DFT results

We ran DD-r²SCAN on interstitial O next to interstitial O in β-Si3N4 in P63/m (net spin 0 μB at charge -2 and 1 μB at charge -3, in a metastable form at charge -2) (remark: a lower electronic state was found; one charge is never the lowest (negative U); the pair isn't bound at some charges; other motions may carry the capture; from an extrapolated curve; such barriers missed their lab check, and real ones can be far lower) and found that its E_b (Marcus), hole capture, q = -3 is 0.01 eV. When Co on La's site in hexagonal La2O3 in P-3m1 (net spin 5 μB at charge +1 and 4 μB at charge 0) is calculated with r2SCAN (remark: such barriers missed their lab check, and real ones can be far lower), the Marcus activation energy for electron capture by the defect in charge state +1 is 1.60 eV. When an As_Zr center in monoclinic ZrO2 (net spin 0 μB at charge +1 and 1 μB at charge 0) is calculated with r2SCAN (remark: one charge is never the lowest (negative U); the carrier changes its orbital on the way; such barriers missed their lab check, and real ones can be far lower), the Marcus activation energy for electron capture by the defect in charge state +1 is 0.01 eV. When Li on Zn's site next to Si on Ga's site in InGaZnO4 in P2/m (with its cations ordered, net spin 1 μB at charge +1 and 0 μB at charge 0) is calculated with HISS (remark: from an extrapolated curve; such barriers missed their lab check, and real ones can be far lower), the Marcus activation energy for electron capture by the defect in charge state +1 is 0.34 eV, the classical thermal barrier for hole capture from the 1D configuration-coordinate model, starting charge state 0 is 0.08 eV and the E_b (Marcus), hole capture, q = 0 is 0.06 eV. When the (Mo_In–V_In) defect complex in bixbyite In2O3 (on the In site with 6 O neighbours at a mean 2.18 Å and the In site with 6 O neighbours at a mean 2.19 Å, net spin 1 μB at charge +1 and 0 μB at charge 0) is calculated with HISS (remark: one charge is never the lowest (negative U); the host also self-traps holes; such barriers missed their lab check, and real ones can be far lower), the E_b (Marcus), hole capture, q = 0 is 0.02 eV. When the (Ge_Si–Cu_i) defect complex in c-Si (net spin 0 μB at charge +1 and 1 μB at charge 0) is calculated with DD-r²SCAN (remark: such barriers missed their lab check, and real ones can be far lower), the Marcus activation energy for electron capture by the defect in charge state +1 is 0.74 eV. When a Bi_Si center in sinoite (Si2N2O) (net spin 1 μB at charge 0 and 0 μB at charge -1) is calculated with HISS (remark: other motions may carry the capture; such barriers missed their lab check, and real ones can be far lower), the Marcus activation energy for electron capture by the defect in charge state 0 is 2.22 eV. When a F_O center in ordered Hf0.5Zr0.5O2 in Pc (on the O site with 1 Hf + 2 Zr neighbours at a mean 2.11 Å, net spin 1 μB at charge 0 and 0 μB at charge -1) is calculated with HISS (remark: from an extrapolated curve; such barriers missed their lab check, and real ones can be far lower), the Marcus activation energy for electron capture by the defect in charge state 0 is 0.19 eV. When Re on Ti's site in rutile TiO2 in P42/mnm (net spin 0 μB at charge +3 and 1 μB at charge +2) is calculated with DD-r²SCAN (remark: depends on the cell's size; such barriers missed their lab check, and real ones can be far lower), the Marcus activation energy for electron capture by the defect in charge state +3 is 0.09 eV. When interstitial N in C in Fd-3m (net spin 0 μB at charge +1 and 1 μB at charge 0) is calculated with DD-r²SCAN (remark: such barriers missed their lab check, and real ones can be far lower), the E_b (Marcus), hole capture, q = 0 is 0.76 eV. When the (C_O–V_O) defect complex in monoclinic HfO2 (on the O site with 4 Hf neighbours at a mean 2.20 Å and the O site with 3 Hf neighbours at a mean 2.08 Å, net spin 0 μB at charge +2 and 1 μB at charge +1, in a metastable form at charge +1) is calculated with DD-r²SCAN (remark: it has rearranged away from the named sites; one charge is never the lowest (negative U); one vibration describes it poorly; the host also self-traps holes; such barriers missed their lab check, and real ones can be far lower), the E_b (Marcus), hole capture, q = +1 is 2.47 eV. We ran DD-r²SCAN on F on O's site next to Hf on Si's site in α-quartz SiO2 in P3221 (net spin 0 μB at charge +1 and 1 μB at charge 0, in a metastable form at charge 0) (remark: it has rearranged away from the named sites; one charge is never the lowest (negative U); other motions may carry the capture; one vibration describes it poorly; such barriers missed their lab check, and real ones can be far lower) and found that its Marcus activation energy for electron capture by the defect in charge state +1 is 0.07 eV. We ran HISS on N on O's site next to a vacancy of Zn in wurtzite ZnO in P63mc (net spin 1 μB at charge 0 and 2 μB at charge -1, in a metastable form at charge 0) (remark: one charge is never the lowest (negative U); may be a broken-symmetry spin state; such barriers missed their lab check, and real ones can be far lower) and found that its Marcus activation energy for electron capture by the defect in charge state 0 is 0.36 eV and its E_b (Marcus), hole capture, q = -1 is 0.02 eV. When a Mn_B center in zinc blende BN (net spin 4 μB at charge 0 and 5 μB at charge -1) is calculated with HISS (remark: the carrier changes its orbital on the way; such barriers missed their lab check, and real ones can be far lower), the E_b (Marcus), hole capture, q = -1 is 2.48 eV. When the (Mg_Si–V_Si) defect complex in 4H-SiC in P6_3mc (on the quasi-cubic site of Si and the quasi-cubic site of Si, net spin 1 μB at charge +1 and 0 μB at charge 0) is calculated with HISS (remark: the spin is unsure; may be a broken-symmetry spin state; the same atoms are lower as another defect; such barriers missed their lab check, and real ones can be far lower), the E_b (Marcus), hole capture, q = 0 is 0.00 eV. We ran r2SCAN on a Co_Al center in α-Al2O3 (net spin 2 μB at charge 0 and 3 μB at charge -1, in a metastable form at charge 0) (remark: a lower electronic state was found; such barriers missed their lab check, and real ones can be far lower) and found that its E_b (Marcus), hole capture, q = -1 is 0.24 eV. When the (Mg_Ga–V_Ga) defect complex in wurtzite GaN (net spin 2 μB at charge 0 and 3 μB at charge -1, in a metastable form at charge 0) is calculated with DD-r²SCAN (remark: may be a broken-symmetry spin state; the spin is unsure; the carrier changes its orbital on the way; such barriers missed their lab check, and real ones can be far lower), the E_b (Marcus), hole capture, q = -1 is 0.35 eV. When Nb on Ga's site in zinc-blende GaP in F-43m (net spin 1 μB at charge +1 and 2 μB at charge 0) is calculated with HSE06 (remark: such barriers missed their lab check, and real ones can be far lower), the E_b (Marcus), hole capture, q = 0 is 0.32 eV.